compound & symmetry & system & functional & result \\
\hline
ordered HgS0.75Te0.25 & P-4m2, tetragonal & - & PBEsol+D3 & cell volume per atom 26.8 Å^3/atom \\
BaAg2Se2 & I4/mmm & on the lattice of BaAg2S2 & HSE06 & computed band gap E_g 1.76 eV \\